DFT results

With PBEsol, we obtain for MnFe2Pd4Ni5 (space group Pmm2) a distance from Mn to its farthest first-shell neighbor of 2.760 angstrom.
With PBEsol, we obtain for Cd5Se2Te3 (space group I-4m2) a cell length a of 4.484 angstrom, a unit-cell parameter c of 31.49 angstrom, a volumetric mass density of 5.785 g/cm^3, an average nearest-neighbour interatomic distance of 2.716 angstrom, a shortest Te nearest-neighbour distance of 2.790 angstrom and a distance from Te to its farthest first-shell neighbor of 2.794 angstrom.
Calculations on InAl7N8 (space group Cm) (+1.6% uniaxial strain along [100], other dimensions held) with PBEsol yield a computed electronic band gap of 2.44 eV.
Calculations on Al4As3Sb (space group Cm) with SevenNet-l3i5+D3(BJ) (machine-learned potential) yield a ΔE_f of -0.31 eV atom⁻¹.
With PBE, we obtain for A15 PtV3 (space group Pm-3n) (remark: doubtful: it includes the strain energy of another functional's geometry) a ΔE_f of -0.40 eV atom⁻¹.
Calculations on chalcopyrite MgN2Si with CHGNet 0.3.0 (machine-learned potential) yield a V/N of 10.8 Å³/atom.
Calculations on AlAsGa2P2 (space group P3m1) with HSE06@PBE yield a computed electronic band gap of 1.97 eV.
With PBE, we obtain for Heusler Co2SnTi a cell length a of 6.089 angstrom, a volumetric mass density of 8.370 g/cm^3 and an average nearest-neighbour interatomic distance of 2.636 angstrom. As measured, Co2SnTi (Fm-3m) has a = 6.073 Å (298 K) and a density of 8.49 g/cm³ (AlCu2Mn type, X-ray density).
Calculations on a 2D form of SbScSeTe2 with HSE06 yield a computed E_g^dir of 1.694 eV.
Calculations on HfN (space group P6_3/mmc) with PBE (remark: doubtful: it includes the strain energy of another functional's geometry) yield a ΔE_f of -1.64 eV atom⁻¹. Experiment gives HfN (B1, Fm-3m) a formation enthalpy of -88.2 kcal/mol (298 K).
Calculations on GeMn4P8 (space group I4_1/a) with PBE yield a net magnetization of 0.32 μB/atom.
Calculations on C3Ge2Si3 (space group Cmm2) (-0.75% (001) biaxial strain) with PBE yield a cell length a of 6.643 angstrom, a b of 6.752 angstrom, a unit-cell parameter c of 4.794 angstrom, a volumetric mass density of 4.101 g/cm^3, an average nearest-neighbour interatomic distance of 2.014 angstrom and a shortest C nearest-neighbour distance of 1.954 angstrom.